Simulation summary

Compound & System & Functional & Remark & Thermodynamic threshold (T = 0 K) [eV] \\
\hline
gas-phase dissociative electron attachment e⁻ + HfMeF → HfF⁻ + CH3 & - & ωB97M-V//ωB97X-D3(BJ) & not checked against measurements; the spin-orbit correction may lower a closed shell slightly too much & 2.93 \\
gas-phase DI process e⁻ + InF(NH$_{2}$)$_{2}$ → 2e⁻ + InF(NH$_{2}$)⁺ + NH$_{2}$ & - & r2SCAN-D4//ωB97X-D3(BJ) & not checked against measurements & 10.55 \\
gas-phase dissociative ionization e⁻ + SiH(NMe2)2 → Si(NMe2)2 + H⁺ + 2 e⁻ & - & CCSD(T)//ωB97X-D3(BJ) & not checked against measurements & 15.42 \\
the gas-phase dissociative electron attachment e⁻ + TiCp(OH)3 → TiCp(OH)2 + OH⁻ & - & r2SCAN-D4//ωB97X-D3(BJ) & not checked against measurements & 2.56 \\
electron-impact cracking of SnH$_{3}$F gas to SnH$_{3}$⁺ + F + 2e⁻ & - & CCSD(T)//ωB97X-D3(BJ) & not checked against measurements & 12.67 \\
the gas-phase dissociative ionization e⁻ + SiMe3(nBu) → SiMe3⁺ + nBu + 2 e⁻ & - & r2SCAN-D4//ωB97X-D3(BJ) & not checked against measurements & 9.75 \\
gas-phase ion-pair formation e⁻ + CrO2H(OiPr) → CrO2(OiPr)⁺ (rearranged) + H⁻ + e⁻ & - & ωB97M-V//ωB97X-D3(BJ) & not checked against measurements & 9.65 \\
the gas-phase dissociative electron attachment e⁻ + TeO2F → TeO2⁻ + F & - & PBE0-D3(BJ)//ωB97X-D3(BJ) & not checked against measurements & 0.24 \\
dissociative electron attachment to gas-phase Si(OH)$_{4}$ producing Si(OH)$_{3}$⁻ and OH & - & ωB97M-V//ωB97X-D3(BJ) & not checked against measurements & 4.46 \\
gas-phase dissociative electron attachment e⁻ + AlF3(SMe2) → AlF2(SMe2) + F⁻ & - & CCSD(T)//ωB97X-D3(BJ) & not checked against measurements & 3.74 \\
reaction O$_{2}$CH(g) + e⁻ → HCO⁺(g) + O⁻(g) + e⁻ & parent molecule: the neutral radical of the formato ligand & ωB97M-V//ωB97X-D3(BJ) & not checked against measurements & 11.00 \\
gas-phase dissociative electron attachment e⁻ + SiEtCl3 → SiEtCl2⁻ + Cl & - & PBE0-D3(BJ)//ωB97X-D3(BJ) & not checked against measurements & 2.64 \\